First-principles data

Calculations on the (010) surface of GeSi2 (Imma) (5.8 Å film, hydrogen-capped) with HSE06@PBE yield an EA of 2.89 eV.